With PET-OMAD-S (machine-learned potential), we obtain for a NaCl-type indium phosphide(110) slab (9.8 Å film) a surface energy γ of 0.78 J/m^2. When InP (F-43m) is measured, the surface energy is 0.86 J/m² (single crystal, (110) face, indentation bend fracture).

With PW91, we obtain for the (11-20) surface of ZrTi2C (space group P63/mmc) (6.1 Å film) (remark: doubtful: it includes the strain energy of another functional's geometry) a surface energy γ of 2.34 J/m^2.